* Mn₂MoF₇ in P2₁: r²SCAN+U magnetic moment per atom 0.00 Bohr magnetons per atom
* CsSrFe₃O₆ in P2₁: r²SCAN+U μ₀M (noncollinearity allowed) 0.00 T, net magnetic moment per magnetic atom with unconstrained spin directions 0.00 Bohr magnetons
* Hf3WN6 in Pmn21: DFT-r2SCAN density 12.64 g/cm^3, energy relative to competing phases 157 meV/atom, cohesive energy (E_coh) 6.90 eV atom⁻¹, density of states at the Fermi energy 0.06 per eV per atom
* Cu₂AuGe in Pmma: DFT-r2SCAN volume 15.8 Å3/atom
* LiMnSe2 in I41/amd: DFT-r2SCAN density 4.81 g/cm^3, cohesive energy (E_coh) 3.48 eV atom⁻¹, density of states at the Fermi energy 0.169 per eV per atom
* KSrNbVO₆ in I4₁22: DFT-r2SCAN (remark: the magnetic order is undecided) magnetic moment per atom 0.10 Bohr magnetons per atom
* SrHf(BO₃)₂ in R3: the Bethe-Salpeter equation (on r²SCAN's bands) S_1 exciton binding energy (BSE) 1.372 eV, splitting between the lowest singlet and the lowest bright exciton 0.000 meV, E(first non-dark singlet) − E(S_1) 0.000 meV, exciton singlet–triplet splitting 220.9 meV
* MnInSi in P4/nmm: DFT-r2SCAN maximum on-site magnetic moment 2.86 Bohr magnetons, μ_0M 0.00 T, Fermi-level spin polarization magnitude 0.00 %, energy by which FM order is favored over the best competing order -180 meV per magnetic atom
* Ti2AuZnSb3 in Cm: r²SCAN+rVV10 volume 20.1 Å3/atom
* MgMn₄Ge₃ in Amm2: DFT-r2SCAN maximum on-site magnetic moment 4.04 Bohr magnetons, μ_0M 0.00 T, Fermi-level spin polarization magnitude 0.00 %, energy by which FM order is favored over the best competing order -97 meV per magnetic atom
* CaLa₂Fe₃Ru₃Ge₆ in I4̄m2, double counting: fixed, bands: r2scan, kelvin: 600: r²SCAN+DMFT at 600 K with a fixed double counting, paramagnetic charge gap of the paramagnetic DMFT solution 0.0 eV
* MoO2 in I41/amd: r²SCAN+U density 5.47 g/cm^3, density of states at the Fermi energy 0.171 per eV per atom [experimental value: MoO2 (P21/c): density = 6.47 g/cm³ (given as specific gravity)]